RhAl (Pm-3m), randomly placed Rh vacancies, 6.1 per 100 lattice sites, or 12% of the Rh sites by GGA-PBEsol -> typical Rh–Rh nearest-neighbor distance 2.93 angstrom, typical separation of Rh from its nearest Al neighbour 2.54 angstrom, typical Al–Al nearest-neighbor distance 2.87 angstrom
*CH3CHC(O)CHCCHCHCH → *CH3CHC(O)CHCCHCHC + *H over Ru(0001) by harmonic transition-state theory on RPBE//rev-vdW-DF2 -> decadic logarithm of the forward rate coefficient in s⁻¹ at 200 °C 11.0, decadic logarithm of the forward rate coefficient in s⁻¹ at 300 °C 11.4, decadic logarithm of the forward rate coefficient in s⁻¹ at 400 °C 11.7, 300 °C reverse rate constant per site at unit coverages, log10(k/s⁻¹) 8.4
InGaZnO4 in the amorphous state, H atom (neighbours Ga at 1.57 Å (which has 4 O); nearest O at 2.77 and 2.83 Å) at an O vacancy holding one H (charge +1; as H on metal; the missing O was bonded to 2 Ga and 1 Zn; nearest metals Ga at 1.9 Å, Zn at 2.4 Å, Ga at 2.9 Å, Ga at 3.0 Å and In at 3.5 Å) by LAK on r2SCAN geometries (remark: such values missed their lab check, which had only other elements; a learned potential made the glass) -> ²H QCC (C_Q) 0.074 MHz, asymmetry ηQ of the quadrupole coupling tensor 0.01
F⁺ fragment ion production via e⁻ + RhHF2 → RhHF + F⁺ + 2e⁻ in the gas phase by ωB97M-V//ωB97X-D3(BJ) (remark: not checked against measurements) -> 0 K thermochemical limit for the reaction 21.26 eV
Si2 Ti1 (Fddd), diffusion of interstitial Mn, axes labelled in order of increasing length, a to c by PBEsol on r2SCAN geometries (remark: not checked against measurements) -> migration energy for three-dimensional diffusion 0.84 eV, solution energy at the highest saddle point, relative to bulk Mn 2.93 eV
sapphire (Al2O3), C replacing Al, charge 0, spin 1/2, about C3 symmetry, nucleus: O with 4 Al at 1.85 to 2.00 Å, 3.86 Å from the atom with the most spin, mean of 3 alike by HSE -> ¹⁷O hyperfine coupling (Axx + Ayy + Azz)/3 -6.63 MHz, anisotropic ¹⁷O hyperfine coupling constant b (A∥ = a + 2b) -0.77 MHz, CQ(¹⁷O) 2.64 MHz, asymmetry of the EFG tensor 0.57, atomic spin population (Voronoi partitioning) 0.005 electrons, s-projected spin magnetization within the atom's PAW sphere 0.001 electrons
Ga2O3 in the amorphous state, O atom (bonded to 3 Ga; 2.91 Å from the defect) at interstitial H (charge -1; as H on metal; nearest metals Ga at 1.6 Å, Ga at 2.5 Å, Ga at 2.6 Å, Ga at 2.8 Å and Ga at 3.7 Å) by r²SCAN (remark: not checked against measurements; a learned potential made the glass; usually not the lowest form at this charge; includes a lasting rearrangement of the glass; without the cell's charged background, about 0.2 eV higher per unit of positive charge; with the core hole its sign may differ) -> O 1s XPS binding energy shift (initial-state approximation) referenced to the mean of all O sites in the defect-free film 0.25 eV, O 1s BE shift (initial state only, same atom, defective minus pristine) 0.05 eV
tetragonal P42/nmc ZrO2 with Sc substituting 6.25% of the cation sites and charge-compensating vacancies on 1.56% of the O sites, epitaxially strained to the (111) plane of the polar phase at +3% biaxial strain, in its own lowest-energy orientation, single Zr30Sc2O63 SQS by GGA-PBEsol (remark: the same calculation in r2SCAN+rVV10 missed its lab check; the tetragonal cell is distorted, and is tetragonal only on average) -> orientationally averaged static dielectric constant, clamped cell 32.9, static permittivity normal to the film at fixed strain, with its fourfold axis at about 55° to the film's normal 25.1, lowest principal low-frequency permittivity at constant strain, electronic plus ionic 20.8, intermediate principal value of the clamped static dielectric tensor 28.3, highest principal static relative permittivity at constant strain 49.5
reaction of gaseous TaI5 with 13/4 SiH2I2(g) to give solid TaSi2, 5/4 SiI4(g) and 13/2 HI(g) by ωB97M-V with measured sublimation enthalpies and rev-vdW-DF2's formation energy of the solid (remark: this method missed its lab check) -> enthalpy of reaction at 298 K 1.60 eV
gaseous WCl5⁻, triplet, anion of: tungsten pentachloride by ωB97X-D3(BJ) -> min. W-Cl distance (centre to ligand) 2.281 angstrom, largest W–Cl separation between centre and ligand 2.391 angstrom, smallest ∠(Cl–W–Cl) 90 deg, largest chlorine–tungsten–chlorine bond angle 180 deg
cubic AlP, Sb replacing Al, atoms exchanged with reservoirs of the pure elements by r2SCAN with HSE06 band edges (remark: not checked against measurements) -> defect formation energy at mid-gap 2.89 eV, equilibrium charge state for a mid-gap Fermi level 2 e
otherwise H-terminated 4H-SiC(000-1) with bilayer steps, reaction H2(g) + Cl* → H* + HCl(g) (exchange with a surface group; the two bonds swap partners) at a surface Si atom at a step's edge, with an H-terminated Si neighbour, 2.62 nm² supercell by r2SCAN+rVV10 -> length of the newly formed H-Si bond in the product 1.50 angstrom
polar orthorhombic (Pca21) Hf0.5Zr0.5O2 with Al on 6.25% of the cation sites and compensating vacancies on 1.56% of the O sites, (111) film at -1% biaxial strain, one quasi-random Hf15Zr15Al2O63 cell, single domain, axis 1 the long one and 3 along the polarization as counted from fluorite by GGA-PBEsol (remark: not checked against measurements) -> piezoelectric stress coefficient e33 -1.77 C/m², piezoelectric stress coefficient e31 -1.42 C/m², piezoelectric stress coefficient e32 -1.81 C/m², piezoelectric stress coefficient e15 -0.21 C/m², piezoelectric stress coefficient e24 0.87 C/m²
amorphous ternary oxide containing indium and zinc in a mole ratio of 1 to 5, Zn atom (bonded to 4 O; 2.45 Å from the defect) at interstitial H (charge -1; as a hydroxyl; nearest metals Zn at 2.4 Å, Zn at 2.5 Å, Zn at 2.5 Å, Zn at 2.6 Å and Zn at 2.7 Å) by LAK on r2SCAN geometries (remark: such values missed their lab check; a learned potential made the glass; metals trap two of the electrons, and in HSE06 such forms are almost never as stable as charge +1; includes a lasting rearrangement of the glass) -> ⁶⁷Zn quadrupole coupling constant (C_Q) 37.2 MHz
Cl-terminated Si(001)-(2×1) under −3.0% in-plane strain, reaction H(g) + Cl* → HCl(g) (abstraction by a radical) at a surface Si atom, 2.22 nm² supercell by transition-state theory on HSE06-D3(BJ)//r2SCAN+rVV10 with a CCSD(T) cluster correction (remark: r2SCAN+rVV10 missed its lab check on barriers) -> log10 of the reaction rate per free site in s⁻¹ from the gas at 1 Torr and 400 °C 2.1, log10 of the reaction rate per free site in s⁻¹ from the gas at 1 Torr and 600 °C 3.0, log10 of the reaction rate per free site in s⁻¹ from the gas at 1 Torr and 800 °C 3.6, log10 of the reaction rate per free site in s⁻¹ from the gas at 1 Torr and 1000 °C 4.0
gaseous SiCl(SH)⁻, doublet, anion of: chloro(sulfanyl)silicon by ωB97X-D3(BJ) -> Hirshfeld charge on Si -0.30 e, Hirshfeld charge on Cl -0.37 e, sum of Hirshfeld atomic charges over the SH fragment -0.33 e, Hirshfeld Nα − Nβ for the Si atom 0.81, Hirshfeld Nα − Nβ for the Cl atom 0.08, Hirshfeld spin population on the sulfanyl ligand 0.11
gaseous Mg(vinyl)2, name: divinylmagnesium by binary-encounter-Bethe (BEB) theory on Hartree-Fock orbitals with an ωB97M-V threshold (remark: not checked against measurements) -> total EI cross section (10 eV) 0.448 Å², total EI cross section (12 eV) 1.69 Å², total EI cross section (15 eV) 3.54 Å², total EI cross section (20 eV) 6.50 Å², total EI cross section (30 eV) 10.4 Å², total EI cross section (50 eV) 13.2 Å²
H2S on the α-cristobalite SiO2(101) facet with 4.9 Si–H bonds per nm², coverage 0.61 × 10¹⁴ cm⁻², molecular state by r2SCAN+rVV10 -> closest nonbonded contact between adsorbate H and surface O 2.52 angstrom, largest adsorption-induced change in S-H bond length 0.001 angstrom
gas-phase reaction In(dmp) → In + dmp, dmp: 3-dimethylaminopropyl by PBE0-D3(BJ) (remark: not checked against measurements; spin-orbit coupling is treated only roughly) -> BDE at 298 K 231.9 kJ mol⁻¹, entropy change of the reaction at 298 K and 1 bar 143 J/(mol K)
MoHCp(CO) adsorbed on Mo(110) by rev-vdW-DF2 -> r(C–O) within the adsorbate 1.34 angstrom, r(Mo–H) within the adsorbate 1.90 angstrom
a single Cu adatom on two layers of pseudomorphic Co on Cu(100) by GGA-PBEsol (remark: the added element's arrangement is assumed) -> shortest distance to an Co atom at the transition state of the lowest-barrier hop 2.29 angstrom, adatom height at the transition state of the easiest hop, relative to the clean surface's outermost atom 1.82 angstrom, Bader charge in the transition state (TS) of the easiest hop -0.04 e, adatom spin moment magnitude (Hirshfeld) at the lowest-barrier hopping saddle point 0.09 Bohr magnetons
gas-phase dissociative ionization e⁻ + AsMe2(iPr) → AsMe2 + iPr⁺ + 2 e⁻ by r2SCAN-D4//ωB97X-D3(BJ) (remark: not checked against measurements) -> 0 K thermochemical limit for the reaction 9.68 eV
O interstitial in an amorphous Ga-Zn mixed oxide (Ga:Zn = 1:5 by moles of metal), site that forms a peroxide in charge state 0, with O–Zn bond lengths of 1.94 and 2.00 Å for one O and 1.96 and 1.97 Å for the other, EF at the CBM, referenced to ½O2 by r²SCAN (remark: a learned potential made the glass; not checked against measurements, and a related check on crystals missed; a single hole may be bound too weakly; one site in one model) -> formation energy in charge state -1 -0.27 eV
wurtzite ZnO(10-10) (initially clean) at a coverage of 0.7 HF/nm², 1.34 nm² supercell by HSE06//r2SCAN+rVV10 -> valence band maximum of the slab relative to vacuum -6.78 eV, E_CBM − E_vac of the slab -4.22 eV
Cu grown pseudomorphically on Pt(111) by GGA-PBEsol (remark: the same calculation in r2SCAN+rVV10 missed its lab check on wetting) -> ΔE per atom for adding monolayer 1 from unstrained bulk metal (< 0 for wetting) -0.08 eV, layer 2 addition energy per atom, relative to the equilibrium bulk metal 0.05 eV, layer 3 addition energy per atom, relative to the equilibrium bulk metal 0.14 eV, Δγ for the first monolayer, bulk-metal reference -0.18 J/m2, Eb(1 ML) = (E_slab + N E_atom − EML/slab)/N 4.15 eV, subsurface burial energy of the first monolayer, per atom (negative if burial is favored) -0.34 eV
the reaction Al(CH3CH(CH2)CH3)(N(CH3)2)* → Al(CH3CH(CH2)CH3)* + N(CH3)2* on Al-terminated Al3Ta(110) by r2SCAN+rVV10//rev-vdW-DF2 (remark: the same calculation in rev-vdW-DF2 missed its lab check) -> reaction barrier measured from the adsorbed reactant 1.07 eV
the gas-phase dissociative ionization e⁻ + SnI4 → SnI3 + I⁺ + 2 e⁻ by r2SCAN-D4//ωB97X-D3(BJ) (remark: not checked against measurements) -> 0 K thermochemical limit for the reaction 12.54 eV
clean W(110), full inhibitor layer of butylphosphonic acid (bound by BuPO3H2 → PC4H10O3* + ½ H2), 1.48 nm² supercell, coverage of 5.4 molecules/nm² by RPBE//r2SCAN+rVV10 (remark: r2SCAN+rVV10 missed its lab check on layers' densities and losses; its electronic state is in doubt) -> mean energy of reaction per molecule -0.63 eV, reaction energy of re-inserting the least stable molecule into the layer 1.06 eV
gas-phase dissociative electron attachment e⁻ + InCl(NMe2)2 → In(NMe2)2 + Cl⁻ by PBE0-D3(BJ)//ωB97X-D3(BJ) (remark: not checked against measurements) -> 0 K thermochemical limit for the reaction 0.41 eV
gas-phase dissociation TaCl(OEt) → TaCl + OEt by PBE0-D3(BJ)//ωB97X-D3(BJ) (remark: not checked against measurements; a ground state's spin is unsure; a structure keeps a stray imaginary mode) -> dissociation energy at 0 K 5.35 eV
amorphous In-Ga-Zn-O (In:Ga:Zn = 2:1:1), O atom (bonded to 2 In and 1 Ga; 2.97 Å from the defect) at an O vacancy holding one H (charge -1; as H on metal; the missing O was bonded to 3 In and 1 Ga; nearest metals In at 1.8 Å, In at 2.4 Å, Ga at 2.6 Å, In at 3.5 Å and In at 3.6 Å) by LAK on r2SCAN geometries (remark: such values missed their lab check; a learned potential made the glass; it may ionize in a larger cell; metals trap two of the electrons, and in HSE06 such forms are almost never as stable as charge +1; includes a lasting rearrangement of the glass) -> NQCC C_Q for ¹⁷O 4.66 MHz
F⁻-assisted hydrolysis of the Si–N bond in the silicon nitride cluster model Si(NH2)2(OH)-NHSiH3 in aqueous solution, 3 additional explicit water molecules, 1 M etchant, associative mechanism by ωB97M-V/SMD//B3LYP-D4 (remark: this method missed its lab check) -> G(INT4, adduct) − G(separated reactants) at 25 °C 23.6 kJ mol⁻¹, relative Gibbs energy of transition state 5 (Si–N scission, 25 °C, separated reactants = 0) 42.7 kJ mol⁻¹, ΔGPC relative to isolated reactants (T = 25 °C) -8.9 kJ mol⁻¹